First-principles data

NaAgCl2(110) surface [P4/mmm] (5.5 Å thick layer) was studied in HSE06@PBE, where its electron affinity (EA) equals 3.20 eV.

Within r²SCAN, NaInS2 [R-3m] is found to have a calculated band gap of 2.31 eV. In the lab, it shows a band gap of 2.3 eV.

Within GGA-PBE, the point defect v_{Te} (q = 0) (next to 4 In and 2 Li) in LiInTe2 [P4/mmm] (supercell size: 32 atoms) (remark: doubtful) is found to have a mean density of states in a window of roughly ±0.4 eV centred on EF of 0.397 states/eV per atom.

The point defect Si_{Al} (site 3 of 3) in GaAl7As8 [P-4m2] (1 out of 14) was studied in r²SCAN, where its lattice parameter along the a axis equals 8.037 angstrom, its c lattice constant equals 5.639 angstrom, its mean distance between the dopant and its 4 nearest neighbours equals 2.404 angstrom and its lattice volume change on a per-atom basis equals -0.448 %.

Within PBE+D3, Ga2AlP3 [P63mc] is found to have a calculated widest gap in the density of states around EF of 1.488 eV and a calculated gap between the highest occupied and lowest unoccupied levels of 1.488 eV.

Within GGA-PBEsol, HfSn(11-20) surface [R-3m] (8.0 Å thick layer) is found to have a work function Φ of 3.74 eV.

Within PET-MAD-S 1.6 (machine-learned potential), the point defect As_{In} (q = 0) (site 1 of 3) in In3AlAsSb3 [R3m] (32-atom supercell, referenced to the pure elements) is found to have an energy of formation of 0.33 eV.

Within r²SCAN, the point defect Fe_{Co} (site 1 of 2) in orthorhombic Co2Si (1 out of 16) is found to have a mean density of states in a window of roughly ±0.4 eV centred on EF of 0.637 states/eV per atom, a spin polarisation of the electronic states near the Fermi level of -33.57 %, a total spin magnetic moment of the cell of 13.57 Bohr magnetons and a largest local magnetic moment (spin contribution) of 2.354 Bohr magnetons.

Within rSCAN, Ta2Nb3Mo [P-3m1] (remark: doubtful: it includes the strain energy of another functional's geometry) is found to have an alloy formation enthalpy from the Pm-3m parent compounds TaNb and NbMo of 5.814 meV per atom.

Ta substituting for Hf in HfNbSnS6 [P3m1] (1 in 4) was studied in r2SCAN+D3(BJ), where its lattice parameter along the a axis equals 3.534 angstrom, its c lattice constant equals 17.67 angstrom, its mean distance between the dopant and its 6 nearest neighbours equals 2.471 angstrom and its lattice volume change on a per-atom basis equals -1.429 %.

Within GGA-PBEsol, the point defect Ge_{Si} (q = 0) (site 5 of 10) in GeSi5 [Cm] (36-atom supercell, Ge-rich conditions) is found to have an energy of formation of 0.14 eV.

Within GGA-PBEsol, the point defect v_{Ga} (q = 0) in Cu2GaAlO4 [P-3m1] (32-atom supercell, referenced to the pure elements) (remark: doubtful: it includes the strain energy of another functional's geometry) is found to have an energy of formation of 6.88 eV.

Within GGA-PBE, the (100) surface of In3AsSb2 [Imm2] (4.6 Å film) is found to have an average nearest-neighbor distance of 2.707 angstrom, a height difference between the highest and lowest nuclei in the film of 3.099 angstrom and a minimum interatomic distance of 2.631 angstrom.

Within GGA-PBEsol, the (11-20) surface of TlBiSeTe [R3m] (6.6 Å film) is found to have an ionization potential of 4.40 eV.

Within rev-vdW-DF2, a 2D sheet of monoclinic CrCl3 (2L) is found to have an average nearest-neighbor distance of 2.342 angstrom, a thickness between the outermost atoms of 8.446 angstrom and a mean interlayer distance of 5.776 angstrom.

Within WC, Na2SO4-V(010) surface (7.1 Å thick layer) is found to have an ionization potential of 6.07 eV.

Within GGA-PBE, YFeNiSi2(100) surface [I-4m2] (7.7 Å thick layer) (remark: doubtful: it includes the strain energy of another functional's geometry) is found to have a γ_surf of 2.04 J/m2.

Al3AsSb2 [Imm2] was studied in DFT-LDA, where its volume per atom equals 26.5 A^3/atom.

A 2D sheet of AlN was studied in HSE, where its electron affinity (EA) equals 2.02 eV.

Within GGA-PBE, the point defect O_{i} (q = 0) in SiGe5N8 [I-4] (28-atom supercell, referenced to the pure elements) is found to have an energy of formation of 1.15 eV.

Within GGA-PBEsol, the (11-20) surface of AgCrSe2 [R3m] (3.8 Å film) is found to have a largest local magnetic moment (spin contribution) of 3.297 Bohr magnetons.

The point defect O_{i} (q = 0) in wurtzite ZnTe [P63mc] (36-atom supercell, Te-rich conditions) was studied in GGA-PBE (remark: doubtful: it includes the strain energy of another functional's geometry), where its energy of formation equals 0.21 eV.

N substituting for O (site 2 of 2) in SrTiO3 [P4/mmm] (under +1% of biaxial strain in the (001) plane, 8.33% N) was studied in GGA-PBE, where its total spin magnetic moment of the cell equals 1 Bohr magnetons and its largest local magnetic moment (spin contribution) equals 0.376 Bohr magnetons.

Within DFT-LDA, Na4OBr2(001) surface [I4/mmm] (14.5 Å thick layer) is found to have a γ_surf of 0.22 J/m2.

The point defect Ta_{Mo} in WMoO6 [P4mm] (1 out of 4) was studied in GGA-PBE, where its lattice parameter along the a axis equals 5.348 angstrom, its c lattice constant equals 4.077 angstrom, its mean distance between the dopant and its 5 nearest neighbours equals 1.940 angstrom and its lattice volume change on a per-atom basis equals 0.603 %.

Within r²SCAN, the point defect v_{Si} (q = 0) in SnSiC2 [P-4m2] (32-atom supercell, referenced to the pure elements) is found to have an energy of formation of 7.27 eV.

A 2D sheet of Bi5SbTe9 [Cm] (2L) was studied in PBE+D3(BJ), where its average nearest-neighbor distance equals 3.073 angstrom, its thickness between the outermost atoms equals 17.75 angstrom and its mean interlayer distance equals 10.17 angstrom.

Within GGA-PBE, WMoN2 [P3m1] (remark: doubtful: it includes the strain energy of another functional's geometry) is found to have a formation energy per atom of -0.30 eV atom⁻¹.

Within GGA-PBE, a 2D sheet of Hf3ZrSe7Te (remark: doubtful: it includes the strain energy of another functional's geometry) is found to have a formation energy per atom of -1.28 eV atom⁻¹.

Within rev-vdW-DF2, a 2D sheet of PbSn2O3 [Pmmn] (2L) is found to have an ionization potential of 4.67 eV.

TaNbCN(010) surface [Cm] (7.5 Å thick layer) was studied in GGA-PBE, where its work function Φ equals 4.17 eV.

Within GGA-PBEsol, WTaN2 [P-6m2] is found to have a mean density of states in a window of roughly ±0.4 eV centred on EF of 0.386 states/eV per atom.